First-principles data

Calculations on Sr2RhIrSn4 (Amm2) with r²SCAN yield a colour CIELAB (L*) of 70, a colour CIELAB (a*) of 3, a colour CIELAB (b*) of 1 and a colour CIELAB (C*) of 3.

With r²SCAN, we obtain for Si2BP (I-42d) a bulk over shear modulus of 1.19, a longitudinal sound speed of 9.98 km/s, a transverse sound speed of 6.28 km/s, a mean sound speed of 6.92 km/s, a Debye temperature of 831 K and a minimum lattice thermal conductivity of 2.0 W/(m K).

Calculations on ordered Na0.5Li0.5Cl (P4/mmm) with r²SCAN yield a volume of 20 Å³ per atom.

Calculations on EuBrCl (Pnma) with r2SCAN+rVV10 yield a magnetisation of 1.04 T.

With r2SCAN+rVV10, we obtain for AgNaCsBr3 (P21/m) a mean electron mass of 0.54 electron masses.

With r²SCAN, we obtain for Mn4GeSiC2 (P-6m2) a states at the Fermi level per eV per atom of its element (Mn 3d) of 0.11, a states at the Fermi level per eV per atom of its element (Ge 4s) of 0.004, a states at the Fermi level per eV per atom of its element (Ge 4p) of 0.046, a states at the Fermi level per eV per atom of its element (Si 3p) of 0.040 and a states at the Fermi level per eV per atom of its element (C 2p) of 0.021.

Calculations on Al3MnSc2 (P63/mmc) with r²SCAN yield a plasma frequency of 2.77 eV, a rms Fermi velocity of 3.12 ×10⁵ m/s, a resistivity times mean free path of 21.8 ×10⁻¹⁶ Ω m², a lowest plasma frequency of 2.41 eV, a highest plasma frequency of 3.39 eV and a resistivity times mean free path along best axis of 14.9 ×10⁻¹⁶ Ω m².

Calculations on FrFe2S3 (Cmcm) with r2SCAN+rVV10 yield an electron mass (along c) of 13 m_e, an electron mass (along a) of 18 m_e and an electron mass (along b) of 26 m_e.

With r²SCAN, we obtain for TaHf2Si2 (P4/mbm) a states at Fermi level with spin-orbit coupling of 0.33 per eV per atom and a cohesive energy with spin-orbit coupling of 6.62 eV/atom.

With r²SCAN, we obtain for Pt3MnCa2 (R-3m) an elastic constant (C11) of 209 GPa, an elastic constant (C12) of 78.6 GPa, an elastic constant (C13) of 68.2 GPa, an elastic constant (C33) of 210 GPa, an elastic constant (C44) of 40.2 GPa and an elastic constant (C14) of 6.6 GPa.

With r²SCAN, we obtain for RhPd2Sn4 (R-3m) a reflectance (450 nm) of 59 %, a reflectance (550 nm) of 59 %, a reflectance (633 nm) of 56 % and a reflectance (650 nm) of 55 %.

With r²SCAN, we obtain for CuPt3Y2Ge4 (P-4m2) an electrons per atom (filled shells, Y 4d) of 2.1, a band centre from the Fermi level (filled shells, Y 4d) of -2.65 eV, an electrons per atom (filled shells, Pt 5d) of 9.0, a band centre from the Fermi level (filled shells, Pt 5d) of -4.14 eV, an electrons per atom (filled shells, Cu 3d) of 9.7 and a band centre from the Fermi level (filled shells, Cu 3d) of -3.25 eV.

With r²SCAN, we obtain for Ag15Pd2Ba2 (R-3m) a field gradient Vzz (Ba) of 1.78 ×10²¹ V/m², a field gradient's asymmetry (Ba) of 0.00, a quadrupole coupling size (Ba) of 10.2 MHz, a highest NQR line (Ba) of 5.08 MHz, a field gradient Vzz (Pd) of 3.23 ×10²¹ V/m² and a field gradient's asymmetry (Pd) of 0.00.

Calculations on PdNiSc2Sb2 (Pm) with r²SCAN yield an energy of formation of -1.1 eV per atom.

With r²SCAN, we obtain for CuNi3La2P4 (P-4m2) a mean Bader basin volume (La) of 19.3 Å³, a mean Bader basin volume (Ni) of 12.1 Å³, a mean Bader basin volume (Cu) of 12.1 Å³ and a mean Bader basin volume (P) of 17.5 Å³.

With r2SCAN+rVV10, we obtain for 1T-Sc2CCl2 a distance to the next valence band of 0.00 eV.